With one-shot HSE06 on r2SCAN+rVV10 orbitals and geometries, we obtain for a freestanding HfO2 membrane with (100) faces and 16 cation layers, derived from the tetragonal P42/nmc polymorph (indices in the a, b, c = 3.6, 3.6, 5.2 Å setting, adsorbate-free) (remark: not checked against measurements; the k-mesh can miss a band edge) an ionization energy averaged over both surfaces of 6.62 eV, an electron affinity E_vac − EC (avg. of both sides) of 1.26 eV and a computed band-gap energy (counting any surface states) of 5.4 eV.